Computed values

β-trisilicon tetranitride, H dopant on a N site (H(N)), 1 × 10²⁰ cm⁻³ defects of charge +2 at the N(2c) site on the C_3 axis, excluding scattering by free carriers by r2SCAN + T-matrix and Boltzmann transport (remark: this method missed its lab check on dopants that give free carriers; the defect's scattering is probably a little low; this method makes the pure crystal's conductivity far too high; rough, as a distortion around the defect is nearly unstable) => avg. phonon-defect relaxation rate 1/τ_def (f = 2 THz) 0.75 ns⁻¹, avg. phonon-defect relaxation rate 1/τ_def (f = 3 THz) 13 ns⁻¹, avg. phonon-defect relaxation rate 1/τ_def (f = 4 THz) 75 ns⁻¹, avg. phonon-defect relaxation rate 1/τ_def (f = 6 THz) 100 ns⁻¹, avg. phonon-defect relaxation rate 1/τ_def (f = 8 THz) 120 ns⁻¹, avg. phonon-defect relaxation rate 1/τ_def (f = 12 THz) 120 ns⁻¹
β-gallium sesquioxide (space group C2/m), Y dopant on a Ga site (Y(Ga)), octahedral Ga position, charge q = 0, defect density 1e20 cm⁻³ by PBEsol (partly with r2SCAN force constants) + T-matrix and Boltzmann transport (remark: the same calculation in r2SCAN missed its lab check; the longest shear waves are probably too slow) => avg. phonon-defect relaxation rate 1/τ_def (f = 1 THz) 0.45 ns⁻¹
wurtzite zinc monoxide (space group P63mc), Er dopant on a Zn site (Er(Zn)), defects of charge +1 at 1 × 10²⁰ cm⁻³, no scattering by free electrons or holes by PBEsol (partly with r2SCAN force constants) + T-matrix and Boltzmann transport (remark: the same calculation in r2SCAN missed its lab check on dopants that give free carriers; the defect's scattering is probably a little low) => avg. phonon-defect relaxation rate 1/τ_def (f = 1.5 THz) 93 ns⁻¹, avg. phonon-defect relaxation rate 1/τ_def (f = 2 THz) 73 ns⁻¹, avg. phonon-defect relaxation rate 1/τ_def (f = 3 THz) 41 ns⁻¹, avg. phonon-defect relaxation rate 1/τ_def (f = 4 THz) 23 ns⁻¹
magnesium monoxide (space group Fm-3m), Be dopant on a Mg site (Be(Mg)), charge q = 0, with off-site relaxation of Be, n_def = 1×10²⁰ cm⁻³ by HSE06 (partly with r2SCAN force constants) + T-matrix and Boltzmann transport (remark: the same calculation in r2SCAN missed its lab check) => avg. phonon-defect relaxation rate 1/τ_def (f = 2 THz) 0.51 ns⁻¹, avg. phonon-defect relaxation rate 1/τ_def (f = 3 THz) 2.5 ns⁻¹, avg. phonon-defect relaxation rate 1/τ_def (f = 4 THz) 8.1 ns⁻¹, avg. phonon-defect relaxation rate 1/τ_def (f = 6 THz) 72 ns⁻¹, avg. phonon-defect relaxation rate 1/τ_def (f = 8 THz) 100 ns⁻¹, avg. phonon-defect relaxation rate 1/τ_def (f = 12 THz) 130 ns⁻¹
rutile tin(IV) oxide, Hf dopant on a Sn site (Hf(Sn)), charge q = 0, n_def = 1×10²⁰ cm⁻³ by PBEsol (partly with r2SCAN force constants) + T-matrix and Boltzmann transport (remark: the same calculation in r2SCAN missed its lab check) => avg. phonon-defect relaxation rate 1/τ_def (f = 1.5 THz) 0.86 ns⁻¹, avg. phonon-defect relaxation rate 1/τ_def (f = 2 THz) 17 ns⁻¹, avg. phonon-defect relaxation rate 1/τ_def (f = 3 THz) 41 ns⁻¹, avg. phonon-defect relaxation rate 1/τ_def (f = 4 THz) 28 ns⁻¹, avg. phonon-defect relaxation rate 1/τ_def (f = 6 THz) 16 ns⁻¹, avg. phonon-defect relaxation rate 1/τ_def (f = 8 THz) 37 ns⁻¹
cubic diindium trioxide, Zn dopant on an In site (Zn(In)), In site with C2 symmetry, charge state -1, free-carrier scattering neglected, defect concentration 1 × 10²⁰ cm⁻³ by HSE06 (partly with r2SCAN force constants) + T-matrix and Boltzmann transport (remark: the same calculation in r2SCAN missed its lab check on dopants that give free carriers; the defect's scattering is probably a little low) => avg. phonon-defect relaxation rate 1/τ_def (f = 0.5 THz) 0.015 ns⁻¹, avg. phonon-defect relaxation rate 1/τ_def (f = 1 THz) 0.23 ns⁻¹, avg. phonon-defect relaxation rate 1/τ_def (f = 1.5 THz) 1.1 ns⁻¹, avg. phonon-defect relaxation rate 1/τ_def (f = 2 THz) 3.2 ns⁻¹, avg. phonon-defect relaxation rate 1/τ_def (f = 3 THz) 11 ns⁻¹, avg. phonon-defect relaxation rate 1/τ_def (f = 4 THz) 23 ns⁻¹
4H-carborundum, Al interstitial (Al(i)), 4H host, 1×10²⁰ defects per cm³ in charge state +3, scattering by free electrons and holes omitted by HSE06 (partly with r2SCAN force constants) + T-matrix and Boltzmann transport (remark: the same calculation in r2SCAN missed its lab check on dopants that give free carriers; the defect's scattering is probably a little low) => avg. phonon-defect relaxation rate 1/τ_def (f = 2 THz) 0.12 ns⁻¹, avg. phonon-defect relaxation rate 1/τ_def (f = 3 THz) 0.63 ns⁻¹, avg. phonon-defect relaxation rate 1/τ_def (f = 4 THz) 2.3 ns⁻¹, avg. phonon-defect relaxation rate 1/τ_def (f = 6 THz) 19 ns⁻¹, avg. phonon-defect relaxation rate 1/τ_def (f = 8 THz) 140 ns⁻¹, avg. phonon-defect relaxation rate 1/τ_def (f = 12 THz) 200 ns⁻¹
2H-aluminium nitride, Br dopant on a N site (Br(N)), defects of charge +2 at 1 × 10²⁰ cm⁻³, no scattering by free electrons or holes by PBEsol (partly with r2SCAN force constants) + T-matrix and Boltzmann transport (remark: the same calculation in r2SCAN missed its lab check on dopants that give free carriers; the defect's scattering is probably a little low) => avg. phonon-defect relaxation rate 1/τ_def (f = 2 THz) 1.7 ns⁻¹, avg. phonon-defect relaxation rate 1/τ_def (f = 3 THz) 25 ns⁻¹, avg. phonon-defect relaxation rate 1/τ_def (f = 4 THz) 410 ns⁻¹, avg. phonon-defect relaxation rate 1/τ_def (f = 6 THz) 98 ns⁻¹, avg. phonon-defect relaxation rate 1/τ_def (f = 8 THz) 160 ns⁻¹, avg. phonon-defect relaxation rate 1/τ_def (f = 12 THz) 130 ns⁻¹